First-principles data

| Crystal | Case | Functional | Remark | Fermi level at the +2/+1 charge-state crossover, relative to the monolayer MoS2 VBM [eV] |
|---|---|---|---|---|
| O vacancy with 2 N in place of 2 O beside it near the interface of amorphous Al2O3 on monolayer MoS2 | 1.5 Å into the amorphous Al2O3 from interface 1 | HSE06+D3(BJ) | one site in one model; a metastable level; includes a wider rearrangement of the stack; this method missed its lab check | 0.45 |